At the r2SCAN+rVV10 level, a loss peak (mostly the O-H stretch of OH bonded to Si) in the infrared difference spectrum (after less before, reacting groups only, field normal to the surface, 20 cm-1 line width) of the step O-SiMe3* + SiH2Cl2 → O-SiH2Cl* + SiMe3Cl (earlier: SiMe3(NMe2) binds at O-H and loses NMe2 as HNMe2) on α-cristobalite SiO2(101) surface with 4.9 single silanol groups per nm² (in-plane cell area of 1.6 nm²) (remark: such values missed their lab check in r2SCAN+rVV10; the product may have lower forms) shows an ω_harm of 3783 cm⁻¹.